BiCr2O6Sr [R3, rhombohedral] was studied in DFT (r2SCAN), where its max. atomic spin moment ms equals 2.650 Bohr magnetons.